First-principles data

Task: estimate the r²SCAN result for Ti3Al2 [I4/mmm].
Answer: magnetic moment 0.00 Bohr magnetons per atom